Crystal; Space group; Method; Total magnetic moment per atom [μB per atom]
Ca4MnO5; I4/m; r2SCAN+U; 0.00